With r2SCAN+rVV10, we obtain for orthorhombic C$_5$H$_8$N$_2$S (Cmcm) an average volume of carbon atoms by Bader partitioning of 9.4 Å^3, an average volume of hydrogen atoms by Bader partitioning of 6.3 Å^3, an average volume of nitrogen atoms by Bader partitioning of 10.5 Å^3 and an average volume of sulfur atoms by Bader partitioning of 32.1 Å^3.
Calculations on tetragonal SrPtSn$_2$Ge (I4mm) with r2SCAN yield an average volume of strontium atoms by Bader partitioning of 19.9 Å^3, an average volume of platinum atoms by Bader partitioning of 28.0 Å^3, an average volume of tin atoms by Bader partitioning of 24.6 Å^3 and an average volume of germanium atoms by Bader partitioning of 23.9 Å^3.
Calculations on hexagonal Ti$_4$InAlC$_2$ (P$\bar{6}$m2) with r2SCAN yield an average volume of titanium atoms by Bader partitioning of 10.1 Å^3, an average volume of indium atoms by Bader partitioning of 25.4 Å^3, an average volume of aluminum atoms by Bader partitioning of 22.9 Å^3 and an average volume of carbon atoms by Bader partitioning of 13.3 Å^3.
Calculations on LaPt4GaAl2 (R-3m) with r2SCAN yield an average volume of lanthanum atoms by Bader partitioning of 21.4 Å^3, an average volume of platinum atoms by Bader partitioning of 24.7 Å^3, an average volume of gallium atoms by Bader partitioning of 9.8 Å^3 and an average volume of aluminum atoms by Bader partitioning of 6.3 Å^3.